ScAsS in #156 was studied in r2SCAN meta-GGA, where its cell volume per atom equals 21.1 Å³ per atom.
Within r²SCAN+rVV10, Mg2ScS3 in #164 is found to have a cell volume per atom of 17.5 Å³ per atom.
Within r2SCAN meta-GGA, Lu2GeO5 in #15 is found to have a cell volume per atom of 13.5 Å³ per atom.
Li2LaGaS4 in #121 was studied in HSE06 hybrid DFT, where its cell volume per atom equals 19.9 Å³ per atom.
Within HSE06 hybrid DFT, GaAl3N4 in #156 is found to have a cell volume per atom of 10.6 Å³ per atom.
Within r²SCAN+rVV10, MgBiSb2 in #11 is found to have a cell volume per atom of 28.2 Å³ per atom.
Hf2Te3 in #148 was studied in r²SCAN+rVV10, where its cell volume per atom equals 27.6 Å³ per atom.
Within r2SCAN meta-GGA, ScV2MoC3H in #160 is found to have a cell volume per atom of 9.9 Å³ per atom.
Within r2SCAN meta-GGA, Ba2PbTiO6 in #194 is found to have a cell volume per atom of 14.7 Å³ per atom.
Within r2SCAN meta-GGA, HgZnSi2As4 in #82 is found to have a cell volume per atom of 22.7 Å³ per atom.
CuAu-ordered InGaP2 in #115 was studied in r2SCAN meta-GGA, where its cell volume per atom equals 22.9 Å³ per atom.
YAl3C3 in #194 was studied in HSE06 hybrid DFT, where its cell volume per atom equals 12.4 Å³ per atom.
Within r²SCAN+rVV10, SrCdSi in #216 is found to have a cell volume per atom of 27.4 Å³ per atom.
La2BeO4 in Pnma was studied in r2SCAN meta-GGA, where its cell volume per atom equals 15.3 Å³ per atom.
In4Sb3P in Pmm2 was studied in r²SCAN+rVV10, where its cell volume per atom equals 32.1 Å³ per atom.
CdSb2Se2S2 in #166 was studied in r²SCAN+D4, where its cell volume per atom equals 24.6 Å³ per atom.